According to HSE06 on r²SCAN geometries, an In atom (bonded to 6 O; 2.52 Å from the defect) at interstitial H (charge -1; as a hydroxyl; nearest metals Zn at 2.2 Å, Zn at 2.3 Å, In at 2.5 Å, In at 2.6 Å and In at 2.7 Å) in a-InGaZnO4 obtained at a quenching rate of 270 K ps⁻¹ (remark: such values missed their lab check, which had only other elements; a learned potential made the glass; metals trap two of the electrons, and in HSE06 such forms are almost never as stable as charge +1; includes a lasting rearrangement of the glass; the sign means little, as η is near 1) has a quadrupole coupling C_Q of ¹¹⁵In of -106 MHz.